When manganese(II) sulfate (Cmcm) (biaxial ε∥ = -1.2%, (001) plane) is calculated with GGA-PBEsol (remark: without LO-TO splitting), the highest Γ-point phonon frequency is 1203 cm^-1.
When the magnesium lead tin selenide MgPbSnSe3 (P3m1) is calculated with GGA-PBEsol (remark: without LO-TO splitting), the highest Γ-point phonon frequency is 226 cm^-1.
We ran PET-MAD-S 1.6 (machine-learned potential) on the barium copper aluminum hydride BaCuAlH6 (F-43m) (remark: without LO-TO splitting) and found that its highest Γ-point phonon frequency is 1248 cm^-1.
We ran PET-MAD-S 1.6 (machine-learned potential) on the barium lead sulfide BaPb4S5 (Immm) (remark: without LO-TO splitting) and found that its highest Γ-point phonon frequency is 236 cm^-1.
When AmI3 (P63/m) is calculated with r²SCAN (remark: doubtful; without LO-TO splitting), the highest Γ-point phonon frequency is 104 cm^-1.
When the titanium tin gallium oxide Ti5SnGa2O2 (Amm2) is calculated with GGA-PBEsol (remark: without LO-TO splitting), the highest Γ-point phonon frequency is 546 cm^-1.
When Au2Zn3Ga3 intermetallic (R32) is calculated with r²SCAN (remark: without LO-TO splitting), the highest Γ-point phonon frequency is 259 cm^-1.
We ran MACE-MPA-0 (machine-learned potential) on La2FeRhGe4 (Amm2) (remark: without LO-TO splitting) and found that its highest Γ-point phonon frequency is 252 cm^-1.